First-principles data

compound & space group & case & functional & remark & result \\
\hline
La-Co-Ga compound LaCo$_2$Ga$_5$ & Immm, No. 71 & (100) facet, slab thickness = 9.9 Å & r2SCAN+rVV10 & - & DOS near E$_F$ (about ±0.2 eV) 0.600 states/eV per atom \\
Mg-Y-Pd-Au compound MgYPdAu & F-43m, No. 216 & - & DFT-r2SCAN & - & DOS near E$_F$ (about ±0.2 eV) 0.555 states/eV per atom; Fermi velocity averaged over the Fermi surface 7.166 10⁵ m/s \\
α-ZrSi & - & (110) facet, slab thickness = 8.3 Å & DFT-PBEsol & - & DOS near E$_F$ (about ±0.2 eV) 0.486 states/eV per atom \\
Ca-Mg-Au compound CaMgAu$_2$ & R-3m, No. 166 & - & DFT-r2SCAN & - & DOS near E$_F$ (about ±0.2 eV) 0.441 states/eV per atom; Fermi velocity averaged over the Fermi surface 7.797 10⁵ m/s \\
La-Pd-Ga compound LaPd$_2$Ga & P6$_3$/mmc, No. 194 & (11-20) facet, slab thickness = 11.0 Å & r2SCAN+SOC & - & DOS near E$_F$ (about ±0.2 eV) 0.504 states/eV per atom \\
Co2Hf3Si4 & C2/m & (110) surface, 7.1 Å film & DFT-r2SCAN & - & DOS near E$_F$ (about ±0.2 eV) 0.615 states/eV per atom \\
Ga-Bi compound Ga$_3$Bi & P6$_3$/mmc, No. 194 & - & PBEsol+D3(BJ) & doubtful & DOS near E$_F$ (about ±0.2 eV) 0.360 states/eV per atom \\
Mn-Co-Ga compound MnCoGa & I4mm, No. 107 & - & DFT-PBEsol & - & DOS near E$_F$ (about ±0.2 eV) 0.990 states/eV per atom; Fermi velocity averaged over the Fermi surface 2.296 10⁵ m/s; degree of spin polarisation around E$_F$ -47.78 %; Voigt–Reuss–Hill shear modulus 42.25 GPa; Hill Young's modulus E$_H$ 112.4 GPa; elastic modulus C$_{11}$ 108.9 GPa \\
copper germanide Cu$_3$Ge & P6$_3$/mmc, No. 194 & (0001) facet, slab thickness = 12.5 Å & DFT-r2SCAN & - & DOS near E$_F$ (about ±0.2 eV) 0.285 states/eV per atom \\
Rh-Pt compound Rh$_2$Pt$_7$ & P-31m, No. 162 & - & DFT-PBEsol & - & DOS near E$_F$ (about ±0.2 eV) 1.842 states/eV per atom; Voigt–Reuss–Hill shear modulus 89.44 GPa; Hill Young's modulus E$_H$ 243.3 GPa; elastic modulus C$_{11}$ 417.9 GPa; elastic modulus C$_{12}$ 236.8 GPa; elastic modulus C$_{13}$ 218.6 GPa \\
iron silicide Fe$_{10}$Si & - & film with its surfaces parallel to the (100) planes, ~10 Å thick, outermost Fe replaced by Co & optPBE-vdW & - & DOS near E$_F$ (about ±0.2 eV) 0.947 states/eV per atom; degree of spin polarisation around E$_F$ -17.09 %; largest on-site spin moment 2.705 Bohr magnetons \\
Ta-Al compound Ta$_2$Al$_3$ & Fdd2, No. 43 & - & r2SCAN+SOC & - & DOS near E$_F$ (about ±0.2 eV) 0.551 states/eV per atom \\